Calculated properties

Task: estimate the HSE06 result for Ge4SeTe3 (Cm).
Answer: formation energy from the elements -0.09 eV/atom

Task: estimate the PET-OMat-S (machine-learned potential) result for Na3GaTe4 (I-42m) (remark: doubtful: it relaxed to a cell whose proportions differ from the given one's by over 8%).
Answer: formation energy from the elements -0.42 eV/atom

Q: What does rev-vdW-DF2 give for AlGa2N3 (P-3m1)?
A: The formation energy from the elements is -0.43 eV/atom.

Q: What does HSE06 give for Ir2Sn (Pnma)?
A: The formation energy from the elements is -0.09 eV/atom.

Task: estimate the PET-OMat-S (machine-learned potential) result for Pd7Sn3 (C2/m).
Answer: formation energy from the elements -0.51 eV/atom

Q: What does MACE-MPA-0 (machine-learned potential) give for In7NP6 (R3m)?
A: The formation energy from the elements is -0.12 eV/atom.

Q: What does RPA@r2SCAN give for PtCu (Pm-3m)?
A: The formation energy from the elements is -0.10 eV/atom.

Task: estimate the SevenNet-l3i5 (machine-learned potential) result for LiVTe2 (P-6m2).
Answer: formation energy from the elements -0.45 eV/atom

Task: estimate the PET-OMat-S (machine-learned potential) result for Mn3Fe3PtNi (P4mm).
Answer: formation energy from the elements -0.04 eV/atom

Task: estimate the r2SCAN+D3(BJ) result for Bi4As4Se8TeS3 (Pm) (remark: doubtful: it includes the strain energy of another functional's geometry).
Answer: formation energy from the elements -0.22 eV/atom

Q: What does WC give for PtCu6 (R-3)?
A: The formation energy from the elements is -0.07 eV/atom.

Task: estimate the r2SCAN result for plutonium monoantimonide (P4/mmm).
Answer: formation energy from the elements -0.92 eV/atom
In the lab, PuSb (Fm-3m) shows a formation enthalpy of -150 kJ/mol (298 K).

Q: What does PBEsol give for Re6IrCo (P4/mmm)?
A: The formation energy from the elements is -0.04 eV/atom.

Task: estimate the r2SCAN result for Mg4Pt2PdAg (R-3m).
Answer: formation energy from the elements -0.70 eV/atom

Task: estimate the optB86b-vdW result for NaAlSe2 (I-42d) (remark: doubtful: it includes the strain energy of another functional's geometry).
Answer: formation energy from the elements -1.05 eV/atom

Task: estimate the PBEsol result for BaSrIn4O8 (P-31m).
Answer: formation energy from the elements -1.86 eV/atom

Q: What does HSE06+D3(BJ) give for Hf2TaSe6 (R-3) (remark: doubtful: it includes the strain energy of another functional's geometry)?
A: The formation energy from the elements is -1.27 eV/atom.

Task: estimate the BLYP result for PbZn2O3 (Immm) (remark: doubtful: it includes the strain energy of another functional's geometry).
Answer: formation energy from the elements -1.17 eV/atom

Task: estimate the r2SCAN result for Mn5Co6Al (Cmmm) (remark: doubtful: it includes the strain energy of another functional's geometry).
Answer: formation energy from the elements -0.22 eV/atom

Task: estimate the MACE-MPA-0 (machine-learned potential) result for Cu2InO4 (I41/a).
Answer: formation energy from the elements -1.05 eV/atom

Q: What does SevenNet-l3i5 (machine-learned potential) give for InGa4N4Sb (Cm)?
A: The formation energy from the elements is -0.02 eV/atom.

Task: estimate the SevenNet-0 (machine-learned potential) result for SrNiPdSi (P-6m2).
Answer: formation energy from the elements -0.59 eV/atom

Q: What does rev-vdW-DF2 give for Zr4SnS7Se3 (P3m1)?
A: The formation energy from the elements is -1.38 eV/atom.

Q: What does PBEsol give for Lu2S2Te (Immm)?
A: The formation energy from the elements is -1.80 eV/atom.

Q: What does r2SCAN give for La2Au3AlSn4 (P-4m2)?
A: The formation energy from the elements is -0.60 eV/atom.

Task: estimate the r2SCAN result for HfPdNiAl (P63mc).
Answer: formation energy from the elements -0.74 eV/atom

Q: What does HSE06 give for BeMgO2 (I-42d)?
A: The formation energy from the elements is -2.74 eV/atom.

Task: estimate the r2SCAN result for europium diselenide (P4/nmm).
Answer: formation energy from the elements -1.61 eV/atom

Q: What does AM05 give for Ti4CrPt3 (P4/mmm) (remark: doubtful: it includes the strain energy of another functional's geometry)?
A: The formation energy from the elements is -0.67 eV/atom.

Q: What does r2SCAN+rVV10 give for NbWTi2Te8 (Pmm2)?
A: The formation energy from the elements is -0.50 eV/atom.

Task: estimate the PBEsol result for Ru4CuGa5 (P4/mmm).
Answer: formation energy from the elements -0.28 eV/atom

Q: What does HSE06 give for Nb4Al3 (P6/mmm)?
A: The formation energy from the elements is -0.37 eV/atom.